Calculated properties

r2SCAN predicts that Li2CdBr4 [Cmmm] has an electronic part of the relative permittivity at the r²SCAN level of 3.53.